AgAlSTe (space group Cc), P1 configuration, 67% heteroatomic pairs; PBEsol; energy relative to the I212121 order: -12.09 meV/atom